Simulation summary

When Y2Sc6C [Fm-3m] (in the Y2Sc6O lattice) is calculated with PBEsol, the density of electronic states g(E) within roughly 0.2 eV on either side of the Fermi level is 1.593 states/eV per atom.
When CaO2 [Pna21] (-3% biaxial strain parallel to (001), zero out-of-plane strain) is calculated with r²SCAN, the computed energy gap is 4.32 eV.
When CdSiAsN [I212121] is calculated with PET-OMat-S (machine-learned potential), the formation energy per atom is -0.19 eV per atom.
We ran MS2 on CaNiSiGe2 [I4mm] and found that its density of electronic states g(E) within roughly 0.2 eV on either side of the Fermi level is 0.318 states/eV per atom.
When BaPt2Zn4 [I4/mmm] is calculated with HSE06, the lowest zone-center optical phonon frequency (negative if imaginary) is 62.27 1/cm.
We ran r²SCAN on Hf2N2Se [Immm] and found that its computed direct gap Eg,dir is 2.396 eV.
When TiZrSnC [P63mc] (in the ScZrSnC lattice) is calculated with HSE06, the computed energy gap is 0.00 eV.
We ran PBEsol on KNaNb2O6 [Pm] ((001) plane strained biaxially by -0.75%) (remark: without LO-TO splitting) and found that its highest phonon wavenumber at q = 0 (without LO–TO splitting) is 856 1/cm.